First-principles data

Formula  Symmetry  Case  Functional  Remark  Result
Rh2CoAl  -  (11-20) film, about 8 Å thick  PBEsol  -  a-axis lattice constant 4.646 angstrom; b-axis lattice constant 8.176 angstrom; average nearest-neighbour interatomic distance 2.428 angstrom; vertical distance between the top and bottom atoms 7.064 angstrom
La₃Bi₂Se  P-3m1  (10-10) facet, 15.7 Å thick  r²SCAN  -  workfunction 2.98 eV
Ga7AlTeSe7  P3m1  -  rVV10  -  calculated widest DOS gap near the Fermi level EF 0.277 eV; calculated HOMO-LUMO gap 0.277 eV
Sr2Pt6BP  R-3m  neutral P interstitial, 30-atom cell, from the pure elements  HSE06  doubtful: it includes the strain energy of another functional's geometry  formation enthalpy 0.52 eV
Au₂Ag₃Zn₆  C2/m  -  HSE06  doubtful  density of states N(E) averaged over approximately EF ± 0.4 eV 0.260 states/eV per atom
CrAl₄  I4/m  (101) facet, 12.1 Å thick  r2SCAN+SOC  doubtful  workfunction 4.22 eV
Ag₂CuIn₄  C2/m  -  r²SCAN  -  atomic volume 21.1 Å3/atom
lithium platinate (Li₂PtO₃)  C2/m  -  SevenNet-0+D3(BJ) (machine-learned potential)  without LO-TO splitting  highest phonon wavenumber at q = 0 (without LO–TO splitting) 569 1/cm
Rb₂HgGeSe₄  I-42m  (001) facet, 17.3 Å thick  r2SCAN+D3(BJ)+SOC  doubtful: it includes the strain energy of another functional's geometry  surface energy per unit area 0.74 J/m2
Rb₅H₃Cl₂  C2/m  neutral vacancy on the rubidium sublattice (V_Rb) (12-fold site), 30-atom simulation cell, with respect to the elemental phases  rev-vdW-DF2  doubtful: it includes the strain energy of another functional's geometry  formation enthalpy 2.90 eV
ordered Zr₀.₅Ti₀.₅SnSe₄  P3m1  neutral vacancy on the tin sublattice (V_Sn) (site 2 of 2), 48-atom host supercell  BEEF-vdW  doubtful: the moment doesn't fit the electron count, so bands are partly filled on this k-mesh  total spin moment per cell 2.454 μ_B; highest spin moment of any atom 0.246 μ_B
ScTe4  P4/mcc  (100) surface, 12.6 Å film  HSE06  -  calculated bandgap energy 0.90 eV
Nb₄WGe₃  I4/mcm  -  PET-OMat-S (machine-learned potential)  -  heat of formation -0.40 eV/atom
LaTiSb₂  P4/nmm  neutral vacancy on the titanium sublattice (V_Ti), 32-atom simulation cell, with respect to the elemental phases  HSE06  doubtful: it includes the strain energy of another functional's geometry  formation enthalpy 1.28 eV
CsGeBrI₂  P1  -  HSE06  -  calculated widest DOS gap near the Fermi level EF 0.843 eV; calculated HOMO-LUMO gap 0.843 eV
ordered HfS₁.₇₅Se₀.₂₅  -  atomically thin sheet  HSE06  -  CBM depth below vacuum 4.94 eV
Fr₄OCl₂  I4/mmm  -  PBEsol  without LO-TO splitting  highest phonon wavenumber at q = 0 (without LO–TO splitting) 185 1/cm
Ca2Ag  P-62m  -  r2SCAN+rVV10  doubtful: it includes the strain energy of another functional's geometry  heat of formation -0.19 eV/atom
Sr₃AlGaAs₄  C2  -  r2SCAN0  doubtful: it includes the strain energy of another functional's geometry  E_mix (ref. Sr₃Ga₂As₄ and Sr₃Al₂As₄, both C2/c) 0.443 meV/atom
Ag₃Al  C2/m  (100) facet, 4.0 Å thick  HSE06  doubtful: the cells may differ in a second way, such as a distortion that only some of them made, so their differences needn't come from the stated change  density of states N(E) averaged over approximately EF ± 0.2 eV 0.235 states/eV per atom
Pd₆AuSb₂  C2/m  (010) facet, 4.1 Å thick  PBEsol  -  density of states N(E) averaged over approximately EF ± 0.2 eV 0.566 states/eV per atom
PdAu2Zn2  R-3m  neutral Au vacancy, 35-atom cell  HSE06  -  density of states N(E) averaged over approximately EF ± 0.4 eV 0.206 states/eV per atom
WRhPtNi  I-4m2  (100) facet, 9.5 Å thick  HSE06  -  density of states N(E) averaged over approximately EF ± 0.2 eV 0.626 states/eV per atom
Mg2IrZn2  C2/c  (001) surface, 9.9 Å film  PBEsol  -  workfunction 3.97 eV